Computed values

formula, case, method, remark, 0 K thermochemical limit for the reaction [eV]
"gas-phase ion-pair formation e⁻ + 1,2,4,5-C6H2F4 → C6H2F3⁺ (SMILES Fc1[c]cc(F)c(F)c1) + F⁻ + e⁻", "parent molecule: 1,2,4,5-tetrafluorobenzene", PBE0-D3(BJ)//ωB97X-D3(BJ), not checked against measurements, 11.15
dipolar dissociation (DD) channel e⁻ + AsH2Br → Br⁻ + [AsH2]⁺ + e⁻ (gas phase), -, B2GP-PLYP-D3(BJ)//ωB97X-D3(BJ), not checked against measurements, 8.67
electron-attachment-induced CH3 loss from gas-phase OAc giving CO2⁻, parent molecule: the neutral radical of the acetato ligand, CCSD(T)//ωB97X-D3(BJ), not checked against measurements, -0.13
reaction WFCl2(g) + e⁻ → WFCl⁻(g) + Cl(g), -, CCSD(T)//ωB97X-D3(BJ), not checked against measurements; a ground state's spin is unsure, 2.50
the gas-phase ion-pair formation e⁻ + BMe(NEtMe) → B(NEtMe)⁺ + CH3⁻ + e⁻, -, r2SCAN-D4//ωB97X-D3(BJ), not checked against measurements, 10.84
the gas-phase dissociative ionization e⁻ + TiCl(OEt) → TiCl + OEt⁺ (rearranged) + 2 e⁻, -, r2SCAN-D4//ωB97X-D3(BJ), not checked against measurements, 11.10
the gas-phase dissociative electron attachment e⁻ + GeH3(NCO) → GeH3 + NCO⁻, -, CCSD(T)//ωB97X-D3(BJ), not checked against measurements, 0.62
dissociative electron attachment to gas-phase ZrI2 yielding I⁻ and ZrI, -, B2GP-PLYP-D3(BJ)//ωB97X-D3(BJ), not checked against measurements; a ground state's spin is unsure, 1.13
the gas-phase dissociative ionization e⁻ + AlF3(SMe2) → AlF3⁺ + Me2S + 2 e⁻, -, PBE0-D3(BJ)//ωB97X-D3(BJ), not checked against measurements, 15.31
gas-phase DEA pathway from C3F8 to the fragment anion CF3⁻ and its neutral counterpart C2F5, parent molecule: octafluoropropane, B2GP-PLYP-D3(BJ)//ωB97X-D3(BJ), not checked against measurements, 2.15
the gas-phase ion-pair formation e⁻ + HfCl → Hf⁺ + Cl⁻ + e⁻, -, PBE0-D3(BJ)//ωB97X-D3(BJ), "not checked against measurements; includes a large, rough spin-orbit shift; an atom's spin-orbit lowering may be too small", 8.10
gas-phase dissociative ionization e⁻ + Mg(OH)(OiPr) → Mg(OiPr)⁺ (rearranged) + OH + 2 e⁻, -, ωB97M-V//ωB97X-D3(BJ), not checked against measurements, 11.69
reaction CClBr3(g) + e⁻ → CBr3⁻(g) + Cl(g), -, B2GP-PLYP-D3(BJ)//ωB97X-D3(BJ), not checked against measurements, 0.58
reaction SnH3Cl(g) + e⁻ → SnH2Cl⁻(g) + H(g), -, B2GP-PLYP-D3(BJ)//ωB97X-D3(BJ), not checked against measurements, 0.54
gas-phase dissociative ionization e⁻ + InH(OMe) → InH⁺ + OCH3 + 2 e⁻, -, B2GP-PLYP-D3(BJ)//ωB97X-D3(BJ), not checked against measurements, 9.78
the gas-phase dissociative ionization e⁻ + ZnEt(NHtBu) → ZnEt⁺ + NHtBu + 2 e⁻, -, r2SCAN-D4//ωB97X-D3(BJ), not checked against measurements, 10.21
NiBr⁺ + NH2 + 2e⁻ channel in electron ionization of gas-phase NiBr(NH2), -, ωB97M-V//ωB97X-D3(BJ), not checked against measurements; a ground state's spin is unsure, 11.96
the gas-phase dissociative ionization e⁻ + SbCl2(NMe2) → SbCl2⁺ + NMe2 + 2 e⁻, -, B2GP-PLYP-D3(BJ)//ωB97X-D3(BJ), not checked against measurements, 10.72
Zn(OAc)⁺ + OAc + 2e⁻ channel in electron ionization of gas-phase Zn(OAc)2, -, PBE0-D3(BJ)//ωB97X-D3(BJ), not checked against measurements, 12.21
reaction SiH2(NH2)(g) + e⁻ → SiH(NH2)⁻(g) + H(g), -, ωB97M-V//ωB97X-D3(BJ), not checked against measurements, 2.21
gas-phase dissociative ionization e⁻ + BH(OMe) → B(OMe)⁺ + H + 2 e⁻, -, CCSD(T)//ωB97X-D3(BJ), not checked against measurements, 11.32
gas-phase dissociative ionization e⁻ + WCl5(NCMe) → WCl4(NCMe) + Cl⁺ + 2 e⁻, NCMe: acetonitrile, PBE0-D3(BJ)//ωB97X-D3(BJ), not checked against measurements, 15.57
gas-phase dissociative electron attachment e⁻ + Si(OEt) → Si + OEt⁻, -, ωB97M-V//ωB97X-D3(BJ), not checked against measurements, 2.98
dissociative electron attachment to gas-phase SbHCl2 yielding H⁻ and SbCl2, -, r2SCAN-D4//ωB97X-D3(BJ), not checked against measurements, 1.83
reaction ReOF5(g) + e⁻ → ReOF4⁻(g) + F(g), -, PBE0-D3(BJ)//ωB97X-D3(BJ), not checked against measurements, 0.05
gas-phase dissociative ionization e⁻ + Pt(CO)2(CNMe) → Pt(CO)(CNMe) + CO⁺ + 2 e⁻, CNMe: methyl isocyanide, B2GP-PLYP-D3(BJ)//ωB97X-D3(BJ), not checked against measurements, 14.89
"dissociative electron ionisation of an isolated BHCl molecule giving neutral BCl, H⁺ and 2 outgoing electrons", -, B2GP-PLYP-D3(BJ)//ωB97X-D3(BJ), not checked against measurements, 16.34
the gas-phase dissociative ionization e⁻ + SnH3(SiMe3) → SnH2(SiMe3)⁺ + H + 2 e⁻, -, r2SCAN-D4//ωB97X-D3(BJ), not checked against measurements, 9.74
"dissociative electron ionisation of an isolated YCl3(C2H4) molecule giving neutral YCl2(C2H4), Cl⁺ and 2 outgoing electrons", -, ωB97M-V//ωB97X-D3(BJ), not checked against measurements, 17.83
dissociative electron attachment to gas-phase AuBr producing Au⁻ and Br, -, B2GP-PLYP-D3(BJ)//ωB97X-D3(BJ), "not checked against measurements; includes a large, rough spin-orbit shift", 0.41
gas-phase dissociative electron attachment e⁻ + Ni(iPr-amd) → Ni + iPr-amd⁻, "iPr-amd: N,N'-diisopropylacetamidinato", PBE0-D3(BJ)//ωB97X-D3(BJ), not checked against measurements, 1.34
gas-phase dissociative electron attachment e⁻ + AlCl2(SMe) → AlCl(SMe)⁻ + Cl, -, B2GP-PLYP-D3(BJ)//ωB97X-D3(BJ), not checked against measurements, 2.93